DFT results

A pair made of C-site O and a Si vacancy in 4H-SiC (4H polytype, charge +1, spin 3/2, on the hexagonal site of C and the quasi-cubic site of Si, about Cs symmetry, nucleus: C with 4 Si at 1.88 to 1.90 Å, 2.9 Å from the atom with the most spin, mean of 4 alike) was studied in PBEsol on HSE06 geometries (remark: a state with opposed spins is lower; not HSE06's ground state), where its carbon-13 contact hyperfine coupling equals 5.98 MHz, its axial component b of the carbon-13 hyperfine tensor (A∥ = a + 2b) equals 1.73 MHz and its integrated spin magnetization in the atom's Voronoi volume equals 0.051 electrons.